Computed values

V_O near the interface of amorphous HfO2 deposited on monolayer MoS2, 3-coordinated site (all Hf) in amorphous HfO2, 4.2 Å away from interface 1
functional: HISS
remark: one site in one model; shallow levels aren't counted; a lower structure may be missing
energetically favoured defect charge q throughout the energy gap of single-layer MoS2: 2 e

an O dangling bond (backed by two Al) near the interface of amorphous Al2O3 on monolayer MoS2, 1.8 Å into the amorphous Al2O3 from interface 1
functional: TASK
remark: one site in one model; shallow levels aren't counted
energetically favoured defect charge q throughout the energy gap of single-layer MoS2: -1 e